Task: estimate the ωB97X-D3(BJ) result for the reactant complex of the gas-phase reaction Hf(CH3O)(MeCp)2(CH3) + SiH3NHSiH3 → Hf(N(SiH3)2)(MeCp)2(CH3) + CH3OH (singlet; second reactant: a molecular model of an imide bridge; surface modeled: silicon nitride).
Answer: r(Hf–O) of the scissile bond 1.99 Å, hafnium-oxygen bond order from Mayer analysis for the bond that the reaction breaks 0.87, r(H–N) of the scissile bond 1.02 Å, hydrogen-nitrogen bond order from Mayer analysis for the bond that the reaction breaks 0.88, Hf-N bond distance (bond that forms during the reaction) 4.26 Å and Hf–N Mayer BO (bond made in the reaction) 0.00

Task: estimate the RPBE ΔSCF on r²SCAN+rVV10 geometries result for a surface Ru atom (bonded to 2 H and 9 Ru, and to O of the adsorbate; level with the adsorbate-free surface's top heavy atom; one of 3 alike) beside reacted butanal (turned into C4H9O (with H from the slab, on Ru)) on Ru(0001), with a full layer of H in fcc hollows (coverage 0.99 per nm²) (remark: its lab check passed, but had no case like this; other products may be lower).
Answer: Ru 3d5/2 core-level binding energy relative to E_F (calibrated against one experimental peak) 279.99 eV and XPS chemical shift of Ru 3d5/2 from the substrate component -0.01 eV

Q: What does LAK on r²SCAN geometries give for a metal with a share of the trapped electrons at an O vacancy holding one H (charge -1; with two electrons trapped on metals) in amorphous oxide with a metal composition of In:Ga:Zn = 1:1:2 (remark: such values missed their lab check; a learned potential made the glass; most sites may ionize in a larger cell; some sites include a lasting rearrangement of the glass; most sites are probably less stable than at charge +1)?
A: The average magnitude of C_Q(⁶⁷Zn) over 6 such Zn sites is 23.9 MHz, the min abs(C_Q) of ⁶⁷Zn over 6 sites where the atom is Zn is 14.1 MHz, the 6-site maximum of the magnitude of C_Q = eQV_zz/h for Zn-67 where the atom in question is Zn is 38.1 MHz and the 1σ spread in the magnitude of C_Q(⁶⁷Zn) across 6 Zn sites is 8.1 MHz.

Q: What does ωB97M-V/SMD//B3LYP-D4 give for Si nitride Si-N scission by H3PO4 (SiF3-NHSiH3 cluster, aqueous phase) (3 additional explicit water molecules, 1 M etchant, associative mechanism) (remark: this method missed its lab check; ωB97M-V's Si-N barriers are far below those from measured etch rates)?
A: The largest free energy barrier at 25 °C measured from the reactants or any preceding minimum is 43.8 kJ/mol and the log10 of the Eyring rate constant per bond (s⁻¹) at 25 °C and 1 M etchant is 5.1.